DFT results

surface reaction CH2CH2I_ads → C2H4_ads + I_ads on single-crystal Ru(0001) by harmonic transition-state theory on r2SCAN+rVV10//rev-vdW-DF2 (remark: the same calculation in rev-vdW-DF2 missed its lab check on barriers; no saddle, as the path falls straight to the products; a reactant or product has no intact minimum) → log₁₀(k_−1/s⁻¹), reverse step, per site with θ = 1 for each reacting adsorbate, T = 300 °C -6.7
the reaction Al(CH3CH(CH2)CH3)3Cl* → Al(CH3CH(CH2)CH3)2Cl* + CH3CH(CH2)CH3* on Al/Ir-terminated IrAl(110) by harmonic transition-state theory on rev-vdW-DF2 (remark: this method missed its lab check on barriers; an adsorbate has partly split; the path may not begin at the reactant's pose; DFT didn't follow the whole path) → log₁₀(k_−1/s⁻¹), reverse step, per site with θ = 1 for each reacting adsorbate, T = 300 °C -0.6
SiF3I_ads → SiF3_ads + I_ads on silicon-terminated NiSi2(111) by harmonic transition-state theory on RPBE//rev-vdW-DF2 → log₁₀(k_−1/s⁻¹), reverse step, per site with θ = 1 for each reacting adsorbate, T = 300 °C -0.6, log₁₀ of the surface reaction probability per collision from the gas phase at 300 °C -11.1
reaction Ti(CH3CH(CH2)CH3)CpCl2* + H* → TiCpCl2* + CH3CH(CH3)CH3* on Al-terminated γ-TiAl(110) by harmonic transition-state theory on r2SCAN+rVV10//rev-vdW-DF2 (remark: the same calculation in rev-vdW-DF2 missed its lab check on barriers; the energy of spin polarization is rev-vdW-DF2's; the barrier may be far too high, as the path may not begin at the reactant's lowest pose; the slab's lower magnetic state isn't used) → log₁₀(k_−1/s⁻¹), reverse step, per site with θ = 1 for each reacting adsorbate, T = 300 °C -7.9
reaction of adsorbed Al(CH3)2 with adsorbed RhF6 to form adsorbed Al(CH3)2F and RhF5 on Rh(111) by harmonic transition-state theory on rev-vdW-DF2 (remark: this method missed its lab check on barriers; the saddle is only one stage's, and another may be higher; DFT didn't follow the whole path) → log₁₀(k_−1/s⁻¹), reverse step, per site with θ = 1 for each reacting adsorbate, T = 300 °C -9.0
HF(ads) + O(ads) → OH(ads) + F(ads) on Si-terminated tetragonal WSi2(112) by harmonic transition-state theory on optB88-vdW//rev-vdW-DF2 (remark: the same calculation in rev-vdW-DF2 missed its lab check on barriers; the saddle is mainly another motion than the bond's breaking) → log₁₀(k_−1/s⁻¹), reverse step, per site with θ = 1 for each reacting adsorbate, T = 300 °C -2.7
surface reaction Al(C2H5)3F_ads → Al(C2H5)3_ads + F_ads on RhAl(110), Al/Rh termination by harmonic transition-state theory on rev-vdW-DF2 (remark: this method missed its lab check on barriers) → log₁₀(k_−1/s⁻¹), reverse step, per site with θ = 1 for each reacting adsorbate, T = 300 °C 10.8
Cl* + H2O* → OH* + HCl* on Si-terminated tetragonal MoSi2(112) by harmonic transition-state theory on rev-vdW-DF2 (remark: this method missed its lab check on barriers) → log₁₀(k_−1/s⁻¹), reverse step, per site with θ = 1 for each reacting adsorbate, T = 300 °C 12.1
the reaction Si2Cl6* → SiCl2SiCl3* + Cl* on Ni/Si-terminated NiSi(111) precovered with 2.6 Si per nm², 1.16 nm² cell by harmonic transition-state theory on RPBE//rev-vdW-DF2 → log₁₀(k_−1/s⁻¹), reverse step, per site with θ = 1 for each reacting adsorbate, T = 300 °C -1.8, log₁₀ of the surface reaction probability per collision from the gas phase at 300 °C -15.3
reaction Ti(CH3)Cp2* → TiCp2* + CH3* on Al-terminated Al3Ti(110) by harmonic transition-state theory on r2SCAN+rVV10//rev-vdW-DF2 (remark: the same calculation in rev-vdW-DF2 missed its lab check on barriers; a bond is so stretched that an adsorbate may be little more than its pieces; only an estimate, as no saddle converged) → log₁₀(k_−1/s⁻¹), reverse step, per site with θ = 1 for each reacting adsorbate, T = 300 °C 11.3
reaction of adsorbed Al(CH3)3 with adsorbed MoF6 to form adsorbed Al(CH3)3F and MoF5 on Mo(321) by harmonic transition-state theory on optB88-vdW//rev-vdW-DF2 (remark: the same calculation in rev-vdW-DF2 missed its lab check on barriers; a bond is so stretched that an adsorbate may be little more than its pieces; only an estimate, as no saddle converged; a reactant or product has no intact minimum) → log₁₀(k_−1/s⁻¹), reverse step, per site with θ = 1 for each reacting adsorbate, T = 300 °C -1.8
formation of C2H2* and H* from adsorbed CH2CH on (010)-oriented ScSi with Sc/Si surface termination (Miller indices for c < a < b) by harmonic transition-state theory on optB88-vdW//rev-vdW-DF2 (remark: the same calculation in rev-vdW-DF2 missed its lab check on barriers; the program warned about an electronic state) → log₁₀(k_−1/s⁻¹), reverse step, per site with θ = 1 for each reacting adsorbate, T = 300 °C 3.8
reaction SiH3SiH2* → SiH3* + SiH2* on Si-terminated IrSi(011) (axes b < a < c) by harmonic transition-state theory on r2SCAN+rVV10//rev-vdW-DF2 (remark: the same calculation in rev-vdW-DF2 missed its lab check on barriers; further bonds break past the saddle) → log₁₀(k_−1/s⁻¹), reverse step, per site with θ = 1 for each reacting adsorbate, T = 300 °C -1.0
SiHI3_ads → SiHI2_ads + I_ads on silicon-terminated TaSi2(10-12) by harmonic transition-state theory on RPBE//rev-vdW-DF2 (remark: the surface itself rearranges) → log₁₀(k_−1/s⁻¹), reverse step, per site with θ = 1 for each reacting adsorbate, T = 300 °C 1.6
the reaction I2* → 2 I* on Al-terminated θ-CuAl2(001) by harmonic transition-state theory on r2SCAN+rVV10//rev-vdW-DF2 (remark: the same calculation in rev-vdW-DF2 missed its lab check on barriers; the path may rise further; only an estimate, as no saddle converged; a reactant or product has no intact minimum) → log₁₀(k_−1/s⁻¹), reverse step, per site with θ = 1 for each reacting adsorbate, T = 300 °C -6.0
surface reaction AlHF_ads → AlF_ads + H_ads on CoAl(110), Al/Co termination by harmonic transition-state theory on optB88-vdW//rev-vdW-DF2 (remark: the same calculation in rev-vdW-DF2 missed its lab check on barriers) → log₁₀(k_−1/s⁻¹), reverse step, per site with θ = 1 for each reacting adsorbate, T = 300 °C 11.7